First-principles data

At the PBEsol on HSE06 geometries level, substitutional tungsten (WSi) in diamond cubic Si in Fd-3m (charge -1, spin 1/2, about D2d symmetry, nucleus: Si with 4 Si at 2.35 to 2.36 Å, 5.95 Å from the atom with the most spin, mean of 4 alike) (remark: the isotropic part lacks core polarization) shows a ²⁹Si Fermi contact term of -2.23 MHz and an axial component b of the ²⁹Si hyperfine tensor (A∥ = a + 2b) of -0.62 MHz.

At the DD-PBE0 on HSE06 geometries level, a sulfur–sulfur defect pair (SC–SC) in 4H-SiC (4H polytype, charge +1, spin 1/2, on the hexagonal site of C and the quasi-cubic site of C, about Cs symmetry, nucleus: Si with 4 C at 1.88 to 1.89 Å, 2.73 Å from the atom with the most spin, mean of 2 alike) (remark: the isotropic part lacks core polarization) shows a ²⁹Si Fermi contact term of -22.2 MHz and an axial component b of the ²⁹Si hyperfine tensor (A∥ = a + 2b) of -1.40 MHz.